Calculations on a (10-11) slab of Ba2Ge5Si3O18 (P-6) with DFT-r2SCAN (remark: perhaps lowered by a distortion) yield a surface energy of 1.29 J/m^2.